At the r2SCAN meta-GGA level, MgCuAs (P-62m, #189) shows a bulk modulus of 89 GPa.